| Compound | Space group | System | Theory | Total magnetic moment per atom [Bohr magnetons per atom] | observed |
|---|---|---|---|---|---|
| half-Heusler IrMnSb | F-43m | +2.4% uniaxial strain along [001], other dimensions held | revPBE | 1.04 | unstrained IrMnSb (C1_b half-Heusler, F-43m): saturation moment per atom = 1.27 μB |
| rock-salt NdS | - | +1.2% strain applied along the [001] axis | GGA-PBE | 1.83 | - |
| Na₂Ni₂Zn₄O₇ (sodium nickel zinc oxide) | P4₂/mnm, tetragonal | - | r²SCAN | 0.00 | - |
| Mg₂NiSi₂O₇ | P-42₁m, tetragonal | - | PBE+U | 0.00 | - |
| ilmenite-type MnSnO₃ | - | under 9 GPa | GGA-PBEsol | 0.00 | - |
| RuWO₅ (ruthenium tungsten oxide) | P4/nmm, tetragonal | - | r²SCAN | 0.01 | - |
| SrMnPb2 | P4/nmm | - | SCAN | 0.00 | - |
| PrAuSn | P63/mmc | - | GGA-PBE | 0.72 | - |
| RuCo5 | Amm2 | - | WC | 1.11 | - |
| NaFeAs (sodium iron arsenide) | P4/nmm, tetragonal | - | PW91 | 0.00 | - |
| Fe₂CoPd intermetallic | P4/mmm, tetragonal | sheared by +4.5% between the [100] and [001] axes | AM05 | 1.87 | - |
| Li5MnCo4O10 | C2/m | - | PBE+U | 0.20 | - |
| hcp Ni | - | under biaxial strain of +3% in the (0001) plane | rSCAN | 0.67 | unstrained Ni (fcc, Fm-3m): saturation moment per atom = 0.61 μB (0 K) |
| Fe₂IrGa intermetallic | Fm-3m, cubic | with the lattice vectors of Fe₂CoGa | GGA-PBEsol | 1.03 | - |
| Ba2Mn2Sb2O | P63/mmc | -1.5% uniaxial strain along [0001], other dimensions held | GGA-PBE | 1.39 | - |
| TaNi intermetallic | Pm-3m, cubic | with the lattice vectors of TaRu | LDA | 0.00 | - |